Simulation summary

| compound | symmetry | theory | CBM effective mass [m₀] |
|---|---|---|---|
| monoclinic C₈H₁₁FN₆O₇ | Cc, no. 9 | r²SCAN+rVV10 | 28.00 |
| monoclinic Al₂(HPO₃)₃·4H₂O | P2₁, no. 4 | r2SCAN | 1.50 |
| monoclinic LiPbAuSe₂ | P2/c, no. 13 | r²SCAN+rVV10 | 0.32 |
| monoclinic TlNBr | P2₁/c, no. 14 | r²SCAN+rVV10 | 1.20 |
| monoclinic KAuBr₄ | P2₁/c, no. 14 | r²SCAN+rVV10 | 0.64 |
| triclinic MgNb₄VO₁₂ | P1, no. 1 | r²SCAN+U | 2.60 |
| black dioptase (CuSiO₃) | - | r2SCAN | 23.00 |
| monoclinic LiPSe₂ | Cc, no. 9 | r2SCAN | 0.44 |
| monoclinic BaN | C2/m, no. 12 | r²SCAN+rVV10 | 2.10 |
| orthorhombic Cs₂FeVS₄ | Fddd, no. 70 | r²SCAN+rVV10 | 1.90 |
| trigonal CaAcReO₆ | P312, no. 149 | r2SCAN | 1.70 |
| triclinic VOF₂ | P1, no. 1 | r²SCAN+U | 15.00 |
| cubic Rb₂NiF₆ | Fm-3m, no. 225 | r²SCAN+U | 5.20 |
| monoclinic Na₃Sc(BO₃)₂ | P2₁/c, no. 14 | r2SCAN | 0.65 |
| orthorhombic CsNaPbO₃ | Cmcm, no. 63 | r2SCAN | 0.42 |
| orthorhombic Y₂MnS₄ | Cmc2₁, no. 36 | r2SCAN | 0.60 |